Simulation summary

(10-10)-oriented Co12NdB6 surface (R-3m, no. 166) | DFT (r2SCAN) | specific surface energy: 2.67 J/m²
ScBa2O4 (I4/mmm, no. 139) | derived from VASP (r2SCAN) and from the RPA on formation and cohesion (on r2SCAN's orbitals) | formation energy difference (RPA − DFT): -0.018 eV per atom